{"compound": "monoclinic P21/c HfO2 co-doped with Gd (3.12%) and Nb (3.12%) on the cation sublattice", "system": "stress-free, Hf30GdNbO64 SQS supercell, one configuration", "method": "HSE06", "⟨ε^S⟩, static relative permittivity": 17.5, "smallest principal component of the clamped static dielectric tensor": 14.6, "intermediate principal static κ at fixed strain": 18.1, "maximum principal value of the clamped static dielectric tensor (constant strain)": 19.9}
{"compound": "La-doped polar orthorhombic (Pca2_1) ZrO2 with La on 6.25% of cation sites, compensating vacancies on 1.56% and uncompensated vacancies on 1.56% of the O sites", "system": "stress-free, Zr30La2O62 SQS supercell, one configuration", "method": "r2SCAN", "remark": "not checked against measurements; the gap is narrow, which makes responses unsure", "⟨ε^S⟩, static relative permittivity": 27.6, "average high-frequency dielectric constant ε∞": 5.48, "static dielectric constant for E ∥ a (long axis), clamped cell": 22.9, "εb at fixed strain (static)": 29.1, "polar-axis (c) static dielectric constant, strain-clamped": 30.9}
{"compound": "monoclinic P21/c HfO2", "system": "in-plane lattice fixed to the polar phase's (111) plane at -2% biaxial strain, most stable orientation of this phase", "method": "r2SCAN+rVV10", "remark": "not checked against measurements; the monoclinic phase is strongly distorted", "⟨ε^S⟩, static relative permittivity": 19.9, "strain-clamped static permittivity along the film normal, long axis at ~55° and twofold axis at ~55° to the normal, normal within its acute angle": 19.1, "average high-frequency dielectric constant ε∞": 4.56, "smallest principal component of the clamped static dielectric tensor": 14.4, "intermediate principal static κ at fixed strain": 19.5, "maximum principal value of the clamped static dielectric tensor (constant strain)": 25.6}
{"compound": "rutile cell of 16 TiO2 formula units with 1 Ti replaced with Zn and 1 O atom removed", "system": "stress-free monoclinic cell (Cm), most stable ordering examined, axes of the rutile prototype with a ≤ b, constant-strain values for one domain at 0 K", "method": "r2SCAN+rVV10 with PBEsol's Born charges and ε∞", "remark": "this method missed its lab check; the cell is polar, so this may be a frozen ferroelectric's response; undoped rutile TiO2 comes out much too soft", "avg. static dielectric constant κ": 254, "a-axis static dielectric constant": 206, "static κ along the b axis": 206, "static relative permittivity along the c axis": 350}